Computed values

Crystal & Space group & Case & Functional & EA [eV] & observed \\
\hline
double perovskite strontium magnesium tungstate & No. 87 & (1 0 0) surface, thickness t = 5.6 Å & GGA-PBEsol & 2.22 & - \\
PbSnSe$_{2}$ & No. 166 & (11$\bar{2}$0) surface, thickness t = 8.5 Å & GGA-PBEsol & 3.81 & - \\
InAl$_{2}$P$_{2}$As & No. 44 & (1 0 0) surface, thickness t = 4.0 Å & GGA-PBE & 3.82 & - \\
bismuth telluride (Bi$_{2}$Te$_{3}$) & No. 166 & two-dimensional crystal, 1-layer & HSEsol & 4.40 & Bi2Te3 (R-3m): electron affinity 5.2 eV \\
InGaSb2 & P3m1 & (11-20) surface, 4.5 Å film & PBE+D3(BJ) & 3.55 & - \\
chalcopyrite copper gallium diselenide & No. 122 & (1 1 0) surface, thickness t = 5.9 Å & r²SCAN+D3(BJ) & 4.71 & CuGaSe2 (I-42d): electron affinity 4 eV \\
InGaNAs & No. 160 & (11$\bar{2}$0) surface, thickness t = 5.4 Å & r2SCAN meta-GGA & 4.52 & - \\
SiGe & No. 186 & (10$\bar{1}$0) surface, 10.2 Å slab, dangling bonds saturated with H & HSE06@PBE & 3.36 & - \\